Relaxed structures from a DFT study of these cases:
- a Ge dangling bond (backed by three Ge) with added OH near the interface of HfO2 on Ge(001)
- a Ge dangling bond (backed by three Ge) near the interface of HfO2 on Ge(001)

They can include metastable forms and reference structures, such as a clean host or a free molecule. Learned potentials proposed many of the starting structures, and made any amorphous part.

A periodic cell (Ge88H4Hf37O87, charge -2), relaxed in HSE06:
216
Lattice="11.3521 0 0 0 11.3521 0 -0.0988 -0.4446 27.7928" pbc="T T T"
Ge 5.177 3.115 0.215
Ge 0.402 2.395 0.536
Ge 3.323 4.875 0.633
Ge 8.105 5.555 0.567
Ge 5.745 7.916 0.58
Ge 11.21 8.648 0.563
Ge 2.697 0.014 0.735
Ge 8.806 10.848 0.815
Ge 9.819 6.971 1.769
Ge 4.295 1.448 1.888
Ge 6.821 3.976 1.906
Ge 7.042 9.588 1.921
Ge 10.004 1.29 1.957
Ge 1.472 4.056 1.997
Ge 4.108 6.796 1.994
Ge 1.337 9.853 2.081
Ge 11.27 5.527 3.212
Ge 5.648 11.21 3.221
Ge 8.446 2.702 3.257
Ge 5.654 5.522 3.426
Ge 8.48 8.277 3.397
Ge 2.785 8.357 3.352
Ge 2.818 2.632 3.458
Ge 11.323 11.259 3.506
Ge 7.083 1.235 4.692
Ge 9.866 4.133 4.707
Ge 1.339 6.915 4.705
Ge 4.244 9.812 4.721
Ge 4.222 4.103 4.809
Ge 7.048 6.929 4.844
Ge 9.869 9.773 4.79
Ge 1.409 1.286 4.904
Ge 5.675 2.663 6.145
Ge 11.297 2.751 6.195
Ge 2.775 5.534 6.151
Ge 8.492 5.53 6.208
Ge 11.313 8.342 6.153
Ge 5.646 8.413 6.19
Ge 2.852 11.192 6.227
Ge 8.462 11.215 6.17
Ge 4.277 1.288 7.621
Ge 9.874 1.299 7.581
Ge 7.063 4.094 7.584
Ge 1.383 4.164 7.616
Ge 4.186 6.968 7.557
Ge 9.912 6.966 7.623
Ge 1.385 9.756 7.572
Ge 7.072 9.825 7.616
Ge 5.688 -0.119 9.05
Ge 2.835 2.737 8.996
Ge 8.497 2.736 9.017
Ge 5.62 5.544 8.953
Ge -0.018 5.573 9.049
Ge 2.778 8.353 9.004
Ge 8.519 8.434 9.029
Ge 11.314 11.205 8.953
Ge 1.379 1.286 10.327
Ge 7.053 6.979 10.334
Ge 7.117 1.325 10.449
Ge 9.936 4.133 10.445
Ge 4.216 9.778 10.363
Ge 4.222 4.18 10.451
Ge 1.356 7.008 10.498
Ge 9.952 9.848 10.498
Ge 2.789 -0.13 11.706
Ge 0.017 2.658 11.816
Ge 5.67 2.736 11.824
Ge 8.506 5.641 11.758
Ge 5.622 8.354 11.757
Ge 8.604 0.007 11.904
Ge 2.737 5.554 11.889
Ge 0.004 8.453 11.998
Ge 4.131 1.317 13.104
Ge 7.044 9.901 13.051
Ge 7.236 4.088 13.153
Ge 4.183 6.974 13.246
Ge 1.314 4.116 13.289
Ge 9.881 6.985 13.347
Ge 1.485 9.952 13.349
Ge 10.059 1.348 13.461
Ge 5.87 5.652 14.344
Ge 5.515 -0.158 14.406
Ge 10.804 5.073 14.524
Ge 8.179 8.362 14.519
Ge 2.675 2.56 14.614
Ge 9.082 3.301 14.601
Ge 3.201 8.761 14.618
O 6.773 7.216 14.718
Ge 0.36 0.156 14.948
O 4.423 10.007 15.227
H 6.307 0.575 15.499
O 1.581 1.404 15.561
O 3.868 3.111 15.711
H 11.249 5.314 15.955
O 5.851 5.279 16.07
O 3.053 5.641 16.19
O 2.664 8.441 16.221
O 8 8.835 16.215
O 8.665 3.082 16.294
O 11.027 10.78 16.363
O 8.488 5.976 16.71
Hf 6.656 7.164 16.885
O 0.168 7.798 16.915
Hf 4.092 4.377 17.331
O 4.986 8.024 17.3
O 4.32 0.706 17.431
Hf 1.954 6.814 17.369
O 2.201 10.634 17.414
O 5.861 3.062 17.464
Hf 4.162 9.825 17.53
O 8.21 0.575 17.557
Hf 7.564 4.244 17.556
O 6.163 10.399 17.748
O 2.318 3.25 17.848
Hf 2.409 1.211 17.912
O 0.337 5.606 17.934
Hf 0.49 9.577 17.918
Hf 6.241 1.155 18.009
Hf 9.937 6.823 18.118
Hf 8.213 9.927 18.116
O 6.019 5.635 18.407
O 9.925 8.873 18.359
O 0.426 1.277 18.647
O 7.688 7.792 18.554
Hf 9.694 1.592 18.688
O 2.968 5.589 18.731
O 1.974 8.268 18.835
O 7.977 2.75 19.036
O 10.448 3.539 18.951
O 8.507 5.297 19.049
Hf 0.995 4.116 19.137
O 9.719 -0.276 19.403
O 4.032 9.885 19.572
O 4.241 3.664 19.831
O 5.718 0.903 19.896
O 2.805 1.072 19.882
O 0.868 10.272 19.851
Hf 6.902 6.523 19.961
O 7.511 10.153 20.023
O 10.355 6.765 20.05
Hf 9.105 3.979 20.549
O 5.919 8.156 20.566
Hf 0.794 0.816 20.741
Hf 3.454 5.398 20.722
Hf 2.389 9.115 20.722
O 9.947 1.87 20.829
O 1.173 2.833 20.789
O 1.367 5.353 20.775
Hf 5.647 10.246 20.795
Hf 4.392 2.057 20.935
Hf 9.116 10.426 21.219
O 3.308 7.324 21.288
O 7.892 5.469 21.367
O 5.387 5.787 21.428
O 10.534 4.561 21.808
Hf 10.911 6.747 21.927
O 9.323 8.595 21.93
O 0.814 8.41 22.098
O 4.013 9.543 22.098
O 1.873 10.904 22.076
O 10.745 -0.128 22.237
O 8.094 3.142 22.218
O 5.292 0.348 22.321
O 8.123 0.306 22.431
O 3.09 4.381 22.442
Hf 5.046 7.742 22.393
O 3.169 1.791 22.527
O 5.345 3.165 22.453
Hf 1.061 3.994 22.501
Hf 6.687 4.604 22.74
O 6.605 9.345 22.664
Hf 9.508 1.868 22.947
O 0.204 2.195 23.294
Hf 3.493 -0.079 23.378
O 0.83 5.843 23.409
O 9.536 6.533 23.425
O 6.688 6.751 23.361
Hf 0.491 9.91 23.453
Hf 8.255 8.183 23.664
Hf 6.636 -0.078 23.923
Hf 3.878 3.199 23.969
O 4.608 7.601 24.368
O 10.235 9.102 24.445
O 2.277 9.928 24.406
O 9.494 3.421 24.497
O 1.87 3.716 24.556
O 6.285 1.784 24.737
O 7.282 4.61 24.703
O 4.82 4.828 24.692
O 4.877 10.479 24.694
O 8.795 0.992 24.793
O 7.855 9.859 24.794
O 2.973 1.395 24.93
O 0.011 0.038 25.018
Hf 9.354 5.425 25.118
Hf 1.02 1.826 25.161
Hf 6.011 6.378 25.339
Hf 1.509 5.744 25.381
O 8.025 7.049 25.46
Hf 7.852 2.728 25.599
Hf 3.611 8.921 25.631
Hf 9.528 10.592 25.649
O 2.191 7.538 25.689
O 11.046 5.785 26.034
O -0.011 2.539 26.712
O 5.147 7.827 26.722
O 8.603 4.482 26.846
O 2.542 4.958 26.917
O 8.119 -0.329 27.102
H 0.549 7.737 27.15
O 3.327 9.903 27.334
H 7.805 1.138 27.436
O 7.886 2.12 27.483
O 10.017 9.499 27.632
O 1.462 0.707 27.704
O 6.619 6.096 27.659
